Compound, Symmetry, Theory, Result
SrMg2Sb2, "P-3m1, #164", r2SCAN+rVV10, square root of the per-axis mean-square displacement (MSD) of Sr at 298 K 0.105 angstrom; square root of the per-axis mean-square displacement (MSD) of Mg at 298 K 0.109 angstrom; square root of the per-axis mean-square displacement (MSD) of Sb at 298 K 0.095 angstrom
Ba2ZnBi2, Ibam, r2SCAN+rVV10, square root of the per-axis mean-square displacement (MSD) of Ba at 298 K 0.120 angstrom; square root of the per-axis mean-square displacement (MSD) of Zn at 298 K 0.121 angstrom; square root of the per-axis mean-square displacement (MSD) of Bi at 298 K 0.113 angstrom
BaSrAuN, "Cmcm, #63", r2SCAN+rVV10, square root of the per-axis mean-square displacement (MSD) of Ba at 298 K 0.111 angstrom; square root of the per-axis mean-square displacement (MSD) of Sr at 298 K 0.099 angstrom; square root of the per-axis mean-square displacement (MSD) of Au at 298 K 0.151 angstrom; square root of the per-axis mean-square displacement (MSD) of N at 298 K 0.112 angstrom
ordered Mg0.75Zn0.25Te, "P-43m, #215", r2SCAN+rVV10, square root of the per-axis mean-square displacement (MSD) of Mg at 298 K 0.139 angstrom; square root of the per-axis mean-square displacement (MSD) of Zn at 298 K 0.139 angstrom; square root of the per-axis mean-square displacement (MSD) of Te at 298 K 0.125 angstrom
WRu3, P63/mmc, r2SCAN meta-GGA, square root of the per-axis mean-square displacement (MSD) of W at 298 K 0.058 angstrom; square root of the per-axis mean-square displacement (MSD) of Ru at 298 K 0.053 angstrom
ThRhGa, "P-62m, #189", r2SCAN meta-GGA, square root of the per-axis mean-square displacement (MSD) of Th at 298 K 0.078 angstrom; square root of the per-axis mean-square displacement (MSD) of Rh at 298 K 0.090 angstrom; square root of the per-axis mean-square displacement (MSD) of Ga at 298 K 0.085 angstrom
BaZnOTe, "P63mc, #186", r2SCAN+rVV10, square root of the per-axis mean-square displacement (MSD) of Ba at 298 K 0.100 angstrom; square root of the per-axis mean-square displacement (MSD) of Zn at 298 K 0.113 angstrom; square root of the per-axis mean-square displacement (MSD) of O at 298 K 0.108 angstrom; square root of the per-axis mean-square displacement (MSD) of Te at 298 K 0.099 angstrom
Na3AuS2, "R-3c, #167", r2SCAN meta-GGA, square root of the per-axis mean-square displacement (MSD) of Na at 298 K 0.145 angstrom; square root of the per-axis mean-square displacement (MSD) of Au at 298 K 0.120 angstrom; square root of the per-axis mean-square displacement (MSD) of S at 298 K 0.125 angstrom
MgV(CO3)2, "R-3, #148", r2SCAN+U, square root of the per-axis mean-square displacement (MSD) of Mg at 298 K 0.074 angstrom; square root of the per-axis mean-square displacement (MSD) of V at 298 K 0.065 angstrom; square root of the per-axis mean-square displacement (MSD) of C at 298 K 0.068 angstrom; square root of the per-axis mean-square displacement (MSD) of O at 298 K 0.080 angstrom
SrCa3O4, Pm-3m, r2SCAN meta-GGA, square root of the per-axis mean-square displacement (MSD) of Sr at 298 K 0.066 angstrom; square root of the per-axis mean-square displacement (MSD) of Ca at 298 K 0.076 angstrom; square root of the per-axis mean-square displacement (MSD) of O at 298 K 0.083 angstrom
Rb2AgBrF8, "Immm, #71", r2SCAN meta-GGA, square root of the per-axis mean-square displacement (MSD) of Rb at 298 K 0.152 angstrom; square root of the per-axis mean-square displacement (MSD) of Ag at 298 K 0.126 angstrom; square root of the per-axis mean-square displacement (MSD) of Br at 298 K 0.124 angstrom; square root of the per-axis mean-square displacement (MSD) of F at 298 K 0.175 angstrom
Mg3MnTe4, Pmn21, r2SCAN+rVV10, square root of the per-axis mean-square displacement (MSD) of Mg at 298 K 0.145 angstrom; square root of the per-axis mean-square displacement (MSD) of Mn at 298 K 0.141 angstrom; square root of the per-axis mean-square displacement (MSD) of Te at 298 K 0.132 angstrom
kotoite-type Cd3(BO3)2, -, r2SCAN meta-GGA, square root of the per-axis mean-square displacement (MSD) of Cd at 298 K 0.091 angstrom; square root of the per-axis mean-square displacement (MSD) of B at 298 K 0.079 angstrom; square root of the per-axis mean-square displacement (MSD) of O at 298 K 0.090 angstrom
V2O3F, Amm2, r2SCAN+U, square root of the per-axis mean-square displacement (MSD) of V at 298 K 0.061 angstrom; square root of the per-axis mean-square displacement (MSD) of O at 298 K 0.074 angstrom; square root of the per-axis mean-square displacement (MSD) of F at 298 K 0.084 angstrom
hexagonal diamond Si, P63/mmc, r2SCAN meta-GGA, square root of the per-axis mean-square displacement (MSD) of Si at 298 K 0.077 angstrom
Na6WO6, "R-3, #148", r2SCAN meta-GGA, square root of the per-axis mean-square displacement (MSD) of Na at 298 K 0.103 angstrom; square root of the per-axis mean-square displacement (MSD) of W at 298 K 0.067 angstrom; square root of the per-axis mean-square displacement (MSD) of O at 298 K 0.086 angstrom
MgCoFe4O8, "R3m, #160", r2SCAN+U, square root of the per-axis mean-square displacement (MSD) of Mg at 298 K 0.071 angstrom; square root of the per-axis mean-square displacement (MSD) of Co at 298 K 0.069 angstrom; square root of the per-axis mean-square displacement (MSD) of Fe at 298 K 0.066 angstrom; square root of the per-axis mean-square displacement (MSD) of O at 298 K 0.071 angstrom
Ca3MoO6, R-3, r2SCAN meta-GGA, square root of the per-axis mean-square displacement (MSD) of Ca at 298 K 0.079 angstrom; square root of the per-axis mean-square displacement (MSD) of Mo at 298 K 0.065 angstrom; square root of the per-axis mean-square displacement (MSD) of O at 298 K 0.084 angstrom
BaTe, Pm-3m, r2SCAN+rVV10, square root of the per-axis mean-square displacement (MSD) of Ba at 298 K 0.137 angstrom; square root of the per-axis mean-square displacement (MSD) of Te at 298 K 0.116 angstrom
Ba(OH)I, "Pnma, #62", r2SCAN+rVV10, square root of the per-axis mean-square displacement (MSD) of Ba at 298 K 0.133 angstrom; square root of the per-axis mean-square displacement (MSD) of O at 298 K 0.137 angstrom; square root of the per-axis mean-square displacement (MSD) of H at 298 K 0.235 angstrom; square root of the per-axis mean-square displacement (MSD) of I at 298 K 0.144 angstrom
Ag2InGaS4, "I-4, #82", r2SCAN meta-GGA, square root of the per-axis mean-square displacement (MSD) of Ag at 298 K 0.177 angstrom; square root of the per-axis mean-square displacement (MSD) of In at 298 K 0.117 angstrom; square root of the per-axis mean-square displacement (MSD) of Ga at 298 K 0.109 angstrom; square root of the per-axis mean-square displacement (MSD) of S at 298 K 0.121 angstrom
CsBe2(BO3)F2, "R32, #155", r2SCAN meta-GGA, square root of the per-axis mean-square displacement (MSD) of Cs at 298 K 0.153 angstrom; square root of the per-axis mean-square displacement (MSD) of Be at 298 K 0.096 angstrom; square root of the per-axis mean-square displacement (MSD) of B at 298 K 0.088 angstrom; square root of the per-axis mean-square displacement (MSD) of O at 298 K 0.107 angstrom; square root of the per-axis mean-square displacement (MSD) of F at 298 K 0.148 angstrom
full-Heusler ScPd2Sn, -, r2SCAN meta-GGA, square root of the per-axis mean-square displacement (MSD) of Sc at 298 K 0.088 angstrom; square root of the per-axis mean-square displacement (MSD) of Pd at 298 K 0.122 angstrom; square root of the per-axis mean-square displacement (MSD) of Sn at 298 K 0.090 angstrom
AsPO5, P212121, r2SCAN meta-GGA, square root of the per-axis mean-square displacement (MSD) of As at 298 K 0.054 angstrom; square root of the per-axis mean-square displacement (MSD) of P at 298 K 0.057 angstrom; square root of the per-axis mean-square displacement (MSD) of O at 298 K 0.077 angstrom